Computed values

According to r2SCANh, KNaGe2O5 [P21/c] has a theoretical band gap of 4.71 eV.